Calculated properties

crystal	space group	method	result
tetragonal CuMgCdInSe$_{4}$	I$\bar{4}$	an optimally tuned hybrid (PBE-based)	tuned share of exact exchange at short range 32.8 %; spread of the Wannier function that it's tuned on 6.29 Å²
monoclinic AlBSF$_{4}$	P2$_{1}$/c	r²SCAN+rVV10	formation energy -2.9 eV per atom